Computed values

Within DFT-r2SCAN, monoclinic AlCsSe<sub>2</sub> (space group C2/c) is found to have a calculated minimum vertical gap between the valence and conduction bands of 3.43 eV.
tetragonal AlGa<sub>2</sub>InSb<sub>4</sub> (space group I-42m) was studied in DFT-HSE06, where its calculated minimum vertical gap between the valence and conduction bands equals 0.89 eV.